product complex of the gas-phase ligand exchange Hf(N(CH3)2)3Cp + AlCl3 → Hf(N(CH3)2)2CpCl + Al(N(CH3)2)Cl2, spin multiplicity 1; ωB97X-D3(BJ); distance between the Hf and N atoms whose bond is broken in the reaction 2.39 Å; bond order (Mayer) of the Hf–N bond broken on going from reactants to products 0.45; distance between the Al and Cl atoms whose bond is broken in the reaction 4.81 Å; bond order (Mayer) of the Al–Cl bond broken on going from reactants to products 0.00; Hf-Cl bond distance (bond that forms during the reaction) 2.45 Å; MBO(Hf–Cl) for the bond formed during the reaction 1.01